DFT results

[r²SCAN+rVV10] AlCl3/α-Al2O3(1-102), hydroxylated (terminal OH: 4.1 nm⁻², bridging OH: 4.1 nm⁻²), not dissociated, surface concentration 0.82E14 cm-2 (remark: partly dissociated, with a bond stretched by over 18%; a bond of the surface opens): shortest bond from adsorbate Cl to surface Al = 2.35 Å, shortest bond from adsorbate Al to surface O = 1.84 Å, min. d(H···Cl), H-bond with surface O-H as the donor = 2.22 Å, largest change in Al–Cl bond distance upon adsorption = 0.433 Å